Computed values

* GaN, B substitutional on Ga complexed with a N self-interstitial, charge +2, spin 1/2, about Cs symmetry, nucleus: Ga with 4 N at 1.91 to 1.94 Å, 4.05 Å from the atom with the most spin: HSE06 quadrupole coupling eQVzz/h of ⁶⁹Ga 13.7 MHz, field-gradient asymmetry η 0.41, net spin on the atom (in its Voronoi cell) 0.003 electrons, net s spin on the atom (in its PAW sphere) 0.001 electrons, net p spin on the atom (in its PAW sphere) 0.003 electrons, net d spin on the atom (in its PAW sphere) 0.001 electrons
* monoclinic Ga$_{2}$O$_{3}$, interstitial N, charge 0, spin 1/2, about C1 symmetry, nucleus: Ga with 3 O at 1.82 to 1.84 Å and 1 N at 1.89 Å, 1.89 Å from the atom with the most spin: HSE06 quadrupole coupling eQVzz/h of ⁶⁹Ga -21.2 MHz, field-gradient asymmetry η 0.56, net spin on the atom (in its Voronoi cell) 0.006 electrons, net s spin on the atom (in its PAW sphere) -0.004 electrons, net p spin on the atom (in its PAW sphere) -0.003 electrons, net d spin on the atom (in its PAW sphere) 0.008 electrons